Simulation summary

Within DFT-r2SCAN, FePd6Cu in #123 is found to have an enthalpy of formation of -0.11 eV per atom.
Within r2SCAN+U, K2Np3O8(TeO3)2 in #2 is found to have an enthalpy of formation of -2.39 eV per atom.
Ag2Au2Zn3 in C2/m was studied in DFT-r2SCAN, where its enthalpy of formation equals -0.14 eV per atom.
Within DFT-r2SCAN, Gd3FeGaS7 in #173 is found to have an enthalpy of formation of -1.74 eV per atom.